Simulation summary

[HSE06] HgSc2F8 (C2/m): calculated lowest direct bandgap = 5.57 eV